an isolated GaN(0001) slab of 3 cation planes built from the P6_3mc wurtzite phase (2×2 cell, with 1 × (N³⁻ added on the positive face and N³⁻ taken off on the negative face) per 35 Å² cell) was studied in PBEsol on r2SCAN+rVV10 geometries (remark: not checked against measurements; unsure, as the film's gap is nearly or fully closed in r2SCAN+rVV10), where its surface energy (mean of both faces) equals 2.6 J/m2, its energy relative to the bulk wurtzite (P63mc) phase equals 954.6 meV per cation and its vacuum level at the polarization's positive face minus that at its negative face equals -0.72 eV.
the reaction CH2C(C)O* → CH2CO* + C* on Pt(111) was studied in harmonic transition-state theory on r2SCAN+rVV10//rev-vdW-DF2 (remark: the same calculation in rev-vdW-DF2 missed its lab check on barriers), where its log10 of the forward rate constant in s⁻¹ (200 °C) equals 6.6, its log10 of the forward rate constant in s⁻¹ (300 °C) equals 7.7, its log10 of the forward rate constant in s⁻¹ (400 °C) equals 8.5 and its log10 of the backward rate constant in s⁻¹ (300 °C, per site at unit coverages) equals 2.9.
Within transition-state theory on ωB97M-V//r2SCAN+rVV10, the reaction C11H19O2* + H* → Hthd at a full inhibitor layer of 2,2,6,6-tetramethyl-3,5-heptanedione (enol) (bound by Hthd + OH* → C11H19O2* + H2O; 1.4 per nm²) on OH-terminated amorphous SiO₂ (4.1 OH nm⁻²) (1.45 nm² surface unit cell) (remark: r2SCAN+rVV10 missed its lab check on layers' densities and losses; one patch of a glass that a learned potential made; the loss may only thin the layer; the reference surface relaxed to a lower form; the slab has a lower form) is found to have a log10 of the net rate per site in s⁻¹, ignoring competing reactions (150 °C) of -22.5, a log10 of the net rate per site in s⁻¹, ignoring competing reactions (250 °C) of -14.6, a log10 of the net rate per site in s⁻¹, ignoring competing reactions (350 °C) of -9.4 and a log10 of the net rate per site in s⁻¹, ignoring competing reactions (450 °C) of -5.6.
Within ωB97M-V//ωB97X-D3(BJ), the gas-phase dissociative ionization e⁻ + SiMe(OEt) → SiMe + OEt⁺ (rearranged) + 2 e⁻ (remark: not checked against measurements) is found to have a thermochemical threshold energy at 0 K of 10.99 eV.
Within r2SCAN+rVV10//rev-vdW-DF2, adsorbed CCN on the Si-terminated (011) facet of IrSi (axes chosen so that b < a < c) (remark: the same calculation in rev-vdW-DF2 missed its lab check) is found to have a formation energy (against CH4(g), NH3(g) and H2(g)) of 4.94 eV.
Within r2SCAN+rVV10, antipolar orthorhombic (Pbca) HfO2 with Al on 12.5% of the cation sites and compensating vacancies on 3.12% of the O sites, with the dopants filling adjacent cation planes in turn, normal to the polar phase's a axis (stress-free, Hf28Al4O62 cell) (remark: not checked against measurements) is found to have a shortest edge of the pseudocubic cell of 4.975 Å, a middle edge of the pseudocubic cell of 4.996 Å and a longest edge of the pseudocubic cell of 5.175 Å.
the ionization of the monoanion [VOF₄(H₂O)]⁻ to the dianion [VOF₄(OH)]²⁻ and H⁺ in aqueous media was studied in DLPNO-CCSD(T)/CBS//B3LYP-D4 plus ωB97M-V/SMD solvation with no outer waters and a literature proton hydration energy (remark: the same calculation in ωB97M-V/SMD missed its lab check; the method's mean absolute error on like measurements is 4.4 log units; a large T1 diagnostic), where its pKa at 25 °C equals 13.9.
Within r2SCAN+rVV10, a free-standing (110) film of 8 cation layers cut from polar orthorhombic (Pca21) HfO2 (polar axis c, with 1 NH3 taken up on each face per 36 Å² cell) (remark: not checked against measurements) is found to have a spacing between cation layers 1 and 2 (counted from the surface, mean of both faces) of 1.443 Å, a spacing between cation layers 2 and 3 (counted from the surface, mean of both faces) of 2.119 Å, a spacing between cation layers 3 and 4 (counted from the surface, mean of both faces) of 1.536 Å and a spacing between cation layers 4 and 5 (counted from the surface, mean of both faces) of 2.071 Å.
Within r2SCAN+rVV10, aluminum atom replacing molybdenum in a free-standing 2H-MoSe₂ monolayer (remark: such values missed their lab check) is found to have a transition level above valence band (+1/0) of -0.16 eV, a transition level below conduction band (+1/0) of 1.73 eV, a transition level relative to the vacuum level (+1/0) of -5.74 eV, a transition level above valence band (0/-1) of 0.94 eV, a transition level below conduction band (0/-1) of 0.63 eV and a transition level relative to the vacuum level (0/-1) of -4.64 eV.
Ga migration by the interstitial mechanism in diamond-cubic Ge in Fd-3m (path: the lowest for long-range travel, charge +1) was studied in PBEsol (remark: the same calculation in r2SCAN missed its lab check), where its lowest principal value of the saddle's elastic dipole less the ground state's orientation average (positive if it expands the crystal) equals -4.8 eV, its middle principal value of the saddle's elastic dipole less the ground state's orientation average (positive if it expands the crystal) equals 5.4 eV and its highest principal value of the saddle's elastic dipole less the ground state's orientation average (positive if it expands the crystal) equals 5.4 eV.
Within HSE06, Hᵢ-V_{O} in sinoite (Si₂N₂O) (charge -2, spin 1/2, about C1 symmetry, nucleus: Si with 1 O at 1.64 Å and 3 N at 1.70 to 1.74 Å, 4.66 Å from the atom with the most spin) (remark: the isotropic part lacks core polarization) is found to have an isotropic ²⁹Si hyperfine coupling a of -26.4 MHz and an axial ²⁹Si hyperfine coupling b (A∥ = a + 2b) of -1.79 MHz.
An I atom (bonded to Hf, and to 3 Ru of the surface; one of 2 alike) of intact adsorbed HfI4 on 0.25 ML O(hcp)/Ru(0001)-(2×2) (adsorbate coverage of 0.99 per nm²) was studied in r2SCAN on r2SCAN+rVV10 geometries (remark: partly dissociated, with a bond stretched by over 18%; a bond of the surface opens), where its Bader charge of I (ground state) equals -0.28 e, its Bader charge of I (with the core hole, counting its charge) equals 0.02 e, its adsorbate's gain of Bader electrons with the core hole (which overstates the charge transfer) equals 0.78 and its range of the initial-state I 3d5/2 shifts over the like atoms (highest less lowest) equals 0.08 eV.
Within RPBE//r2SCAN+rVV10, the etch step H(g) → H (on its neighbour Ge), with the surface's Ge-Ge parted (the first reaction of H• near the Ge-Ge back bond of (*Ge)2GeH2; once the site has reacted with 1 H2) on Si₀.₅Ge₀.₅(100)-(2×1) slab with every dimer atom bonded to a single H (surface unit cell of 1.22 nm²) (remark: not checked against measurements; one random arrangement of the alloy) is found to have a reaction energy (from the separated reactants to the product) of -0.81 eV.
the gas-phase dissociative ionization e⁻ + SiF3(NHMe) → SiF3⁺ + NHMe + 2 e⁻ was studied in r2SCAN-D4//ωB97X-D3(BJ) (remark: not checked against measurements), where its thermochemical threshold energy at 0 K equals 13.71 eV.
cyclo[CH₂CH₂CH₂CH₂CH₂]* on Si-terminated NbSi₂(101̄2) was studied in rev-vdW-DF2, where its zero-point energy change on adsorption equals 0 eV, its net Bader charge on the adsorbate equals -0.06 e, its work function change on adsorption (one adsorbate per 1.53 nm²) equals -0.12 eV and its highest harmonic wavenumber of the adsorbate equals 2992 cm-1.
the gas-phase reaction SnEt4 + H2O → SnEt3(OH) + C2H6 was studied in transition-state theory on ωB97M-V//PBE0-D3(BJ) (remark: not checked against measurements; the barrier from the reactants' complex may be much higher), where its log10 of the rate per molecule in s⁻¹ under 100 Pa of the co-reactant (200 °C) equals -13.0, its log10 of the rate per molecule in s⁻¹ under 100 Pa of the co-reactant (300 °C) equals -10.3 and its log10 of the rate per molecule in s⁻¹ under 100 Pa of the co-reactant (400 °C) equals -8.3.
Within a mean-field microkinetic model on r2SCAN+rVV10//rev-vdW-DF2 (worse than guessing on published processes), thermal TiAl ALD with the precursor TiI₄ followed by the co-reactant AlH(CH₃)₂ on aluminum-terminated γ-phase TiAl(110) (doses: 10 Pa for 2 s then 100 Pa for 10 s, with 5 s purges) (remark: this model missed its lab check; some by-products' volatility is assumed; saturation is unsure, as dense layers rebuild the surface; the slab's lower magnetic state isn't used; the cycles deposit an excess of the co-reactant's metal, off the film's composition, with solid TiC favoured; the amount may depend on the film's assumed reach; the co-reactant alone keeps depositing its own metal) is found to have a net Al growth per cycle (400 °C) of 640 atoms/nm² and a net Ti growth per cycle (400 °C) of 9.7 atoms/nm².
An In atom (bonded to 6 O; 3.18 Å from the defect) at an O vacancy (charge 0; the missing O was bonded to 2 In and 1 Zn; nearest metals In at 1.4 Å, In at 2.1 Å, Zn at 2.2 Å, In at 3.2 Å and Zn at 3.3 Å) in amorphous In-Ga-Zn-O (In:Ga:Zn = 5:1:3) was studied in r2SCAN (remark: such values missed their lab check, which had only other elements; a learned potential made the glass), where its quadrupole coupling C_Q of ¹¹⁵In equals -87 MHz and its field-gradient asymmetry η equals 0.78.
Within ωB97M-V//r2SCAN+rVV10, the reaction O-AlMe(OiPr)* + H2O → O-Al(OH)(OiPr)* + CH4 (co-reactant's ligand exchange; following O-H* + AlMe2(OiPr) → O-AlMe(OiPr)* + CH4; the grafted Al is bonded to two O of the surface) on amorphous InGaZnO₄ with a surface OH concentration of 6.9 per nm² (surface cell area 1.16 nm²) (remark: not checked against measurements; one patch of a glass that a learned potential made) is found to have an adsorption energy before reaction (negative if bound) of -0.86 eV, a reaction energy (from the separated reactants to the separated products) of -1.40 eV, a reaction energy (from the separated reactants to the adsorbed products, before desorption) of -1.57 eV and a desorption energy of the gaseous product of 0.17 eV.
the dissociation of WOF₄(AsH₃) into WF₄(AsH₃) and O in the gas phase was studied in B2GP-PLYP-D3(BJ)//ωB97X-D3(BJ) (remark: not checked against measurements), where its bond dissociation energy at 0 K equals 7.43 eV.
Within PBEsol, tetragonal (P42/nmc) Hf0.5Zr0.5O2 with Ca on 3.12% of the cation sites and compensating vacancies on 1.56% of the O sites (stress-free, one quasi-random Zr16Hf15CaO63 cell) (remark: not checked against measurements) is found to have a mean optical permittivity of 5.32.
Within a collision-limit estimate on ωB97M-V//PBE0-D3(BJ), the gas-phase reaction Ag(NMe2) → Ag + NMe2 (remark: not checked against measurements) is found to have a log10 of an upper bound on the high-pressure rate constant in s⁻¹ (200 °C) of 3.7, a log10 of an upper bound on the high-pressure rate constant in s⁻¹ (300 °C) of 5.9 and a log10 of an upper bound on the high-pressure rate constant in s⁻¹ (400 °C) of 7.4.
the reaction MoO2Br2(g) + CH3OH(g) → Mo(s) + HCHO(g) + O2(g) + 2 HBr(g) was studied in r2SCAN+rVV10//rev-vdW-DF2 (remark: this method missed its lab check, putting depositions too far uphill), where its electronic reaction energy equals 6.76 eV, its reaction free energy with each gas at 1 bar (200 °C) equals 5.22 eV, its reaction free energy with each gas at 1 bar (300 °C) equals 4.96 eV and its reaction free energy with each gas at 1 bar (400 °C) equals 4.70 eV.
interstitial Al in amorphous SnO₂ (in charge state +3, E_F = (E_VBM + E_CBM)/2, averaged over the most favourable site per cell) was studied in r2SCAN (remark: not checked against measurements; a learned potential made the glass), where its solution energy (against bulk Al) equals -7.88 eV and its solution energy (against a free Al atom) equals -11.47 eV.
Within r2SCAN ΔSCF, interstitial O in wurtzite AlN in P63mc (charge -2, atom: N with 4 Al at 1.82 to 1.96 Å, 2.4 Å from the defect) (remark: such values missed their lab check) is found to have a core-level N 1s binding-energy shift (relative to the perfect crystal) of -1.71 eV, an initial-state part of the N 1s shift (relative to the perfect crystal) of -1.69 eV and a final-state (screening) part of the N 1s shift (relative to the perfect crystal) of -0.02 eV.
the gas-phase dissociation InMe3(NMe3) → InMe2(NMe3) + CH3 was studied in r2SCAN-D4//ωB97X-D3(BJ) (remark: not checked against measurements), where its bond dissociation energy at 0 K equals 2.55 eV.
a (100) superlattice of rutile TiO2 and HfO2 (1 and 1 cation planes in turn, stress-free, space group Cmm2, the ideal rutile cell's axes) was studied in r2SCAN+rVV10 (remark: not checked against measurements), where its lattice constant a equals 4.699 Å, its lattice constant b equals 4.699 Å, its lattice constant c equals 3.125 Å, its volume per formula unit equals 34.49 Å³ and its largest deviation of a cell angle from 90° equals 1.2 degrees.
Within RPBE, PdIn in Pm-3m (remark: not checked against measurements) is found to have a ballistic conductance per area (across the (001) plane) of 0.820 ×10¹⁵ S/m², a ballistic conductance per area (across the (110) plane) of 0.813 ×10¹⁵ S/m², a ballistic conductance per area (across the (111) plane) of 0.838 ×10¹⁵ S/m² and a ballistic conductance per area (mean over all planes) of 0.820 ×10¹⁵ S/m².
scission of surface-bound CH₃OH into surface-bound CH₃ and OH on the Al termination of θ-CuAl₂(001) was studied in harmonic transition-state theory on r2SCAN+rVV10//rev-vdW-DF2 (remark: the same calculation in rev-vdW-DF2 missed its lab check on barriers), where its log10 of the forward rate constant in s⁻¹ (200 °C) equals 3.2, its log10 of the forward rate constant in s⁻¹ (300 °C) equals 5.2, its log10 of the forward rate constant in s⁻¹ (400 °C) equals 6.7, its log10 of the backward rate constant in s⁻¹ (300 °C, per site at unit coverages) equals -12.4 and its log10 of the reaction probability per collision from the gas (300 °C) equals -3.5.
Within r2SCAN+rVV10, the reaction Ge-O + H2 → Ge-H + H-O of one molecule with one Ge-O bond in GeO₂ with an amorphous structure (attack on Ge bonded to 4 O, cleaving one typical 1.75 Å bond to O that bridges 2 Ge at 132°) (remark: this method missed its lab check on reaction energies; a learned potential made the glass; reducing the cations instead may be far more favourable) is found to have a free energy of reaction (each gas at 1 bar, 25 °C) of 0.97 eV, a free energy of reaction (each gas at 1 bar, 400 °C) of 1.45 eV and a free energy of reaction (each gas at 1 bar, 900 °C) of 2.10 eV.
Within PBEsol, Ti solute atom at the Σ3 (112) symmetric tilt grain boundary about [11̄0] in fcc Cu (1 solute atom per 0.63 nm²) (remark: only its sign in r2SCAN was checked against measurements) is found to have a Rice-Wang change in the work of separation per solute atom (negative if embrittling) (solute left where the cleavage finds it) of 0.33 eV.
Within HSE06, N_{O} in O1 Zn1 (net charge 0, electron spin 1/2, roughly Cs local symmetry) (remark: its structure isn't quite that of the measured centre) is found to have a net spin on all the N atoms of 0.69 electrons, a net spin on all the O atoms of 0.17 electrons and a net spin on all the Zn atoms of 0.13 electrons.